Q: What does HSE06 ΔSCF on r2SCAN geometries give for a Zn atom (neighbours O at 1.95, 1.99, 2.04 and 2.09 Å; nearest metal Ga at 2.78 Å; 2.13 Å from the defect) at an O vacancy (charge +2; the missing O was bonded to 1 Ga and 3 Zn; nearest metals Zn at 2.1 Å, Zn at 2.6 Å, Zn at 2.7 Å, Ga at 2.9 Å and In at 3.5 Å) in InGaZnO4 in the amorphous phase (remark: not checked against measurements; a learned potential made the glass; without the cell's charged background, about 0.2 eV higher per unit of positive charge)?
A: The Zn 2p core-level binding energy shift relative to the Zn average in the defect-free film is 0.67 eV.